{"formula": "monoclinic P21/c phase of HfO2 with 6.25 cat.% Sn and an uncompensated O-vacancy site fraction of 1.56%", "case": "σ = 0, single SQS configuration, Hf30Sn2O63", "xc": "DFT (PBEsol)", "remark": "not checked against measurements", "energy relative to the polar orthorhombic Pca2_1 phase [meV per formula unit]": -47.2}
{"formula": "monoclinic (P21/c) ZrO2 with Y on 3.12% of the cation sites and Nb on 3.12% of the cation sites", "case": "stress-free, one quasi-random Zr30YNbO64 cell", "xc": "DFT (PBEsol)", "remark": "not checked against measurements", "energy relative to the polar orthorhombic Pca2_1 phase [meV per formula unit]": -49.7}